[HSE06] w-aluminum nitride, substitutional germanium impurity at the nitrogen site (Ge_N), total magnetic moment 2 μB for q = +1 and 1 μB for q = 0: transition level above valence band (+1/0) = 2.31 eV, transition level below conduction band (+1/0) = 3.28 eV
[HISS] zinc blende Si0.5Ge0.5, carbon interstitial defect (C_i), atomically ordered alloy, net magnetization 1 μB/cell (q = +1), 0 μB/cell (q = 0) (remark: this method missed its lab check): transition level above valence band (+1/0) = 0.45 eV, transition level below conduction band (+1/0) = 0.90 eV